Computed values

Formula	Symmetry	Method	Remark	Magnetization M [Bohr magnetons per atom]
trigonal Hf₂N₂Te	P3̄m1	r2SCAN+rVV10	-	0.00
orthorhombic GeSO₄	Pnma	hybrid DFT (HSE06)	-	0.00
monoclinic Na₂CaCu₂Ge₂Se₆	C2	r2SCAN+rVV10	-	0.00
monoclinic Zn₄Ta₂O₉	C2/c	DFT (r2SCAN)	-	0.00
tetragonal W₂Mo₃Si₃	I4/m	DFT (r2SCAN)	-	0.00
triclinic Rb₃Zr₂I₇	P1̄	r2SCAN+rVV10	-	0.00
rhombohedral BiSb₄Te₂	R3̄m	vdW-DF-cx	-	0.00
triclinic Y₈SiTe₇Br₂	P1̄	r2SCAN+rVV10	-	0.00
CeThO4	Pmmn	DFT (r2SCAN)	-	0.00
orthorhombic LiBiS₂	Cmme	r2SCAN+rVV10	-	0.00
RhPtSb2	P-6m2	OFR2	-	0.00
hexagonal Nb₂Ge	P6̄2m	DFT (r2SCAN)	the magnetic order is undecided	0.03
orthorhombic Mo₃ReSi₈	Pmn2₁	DFT (r2SCAN)	-	0.00
KSr2ThRhZn3	P3m1	DFT (r2SCAN)	-	0.00
monoclinic Zn₁₁Mn₆Fe₆O₃₂	C2/m	r2SCAN+U	the magnetic order is undecided	0.18
Ti2RuAl	Pmma	DFT-PBEsol	-	0.00
rhabdophane-type CePO₄	-	r2SCAN+U	the magnetic order is undecided	0.06
orthorhombic MnFe₄Hg	Cmcm	DFT (r2SCAN)	-	1.73
tetragonal ordered Zn₂PBr₀.₅Cl₀.₅	I4̄2m	r2SCAN+rVV10	-	0.00
monoclinic Rb₂SeS₄	C2	r2SCAN+rVV10	-	0.00
orthorhombic CdBeSe₂	Pna2₁	r2SCAN+rVV10	-	0.00
monoclinic TiSn₇O₁₆	C2	r2SCAN+rVV10	-	0.00
Na6TlTe2	P3m1	r2SCAN+rVV10	-	0.00
Y3CBi	Cmmm	DFT (r2SCAN)	-	0.00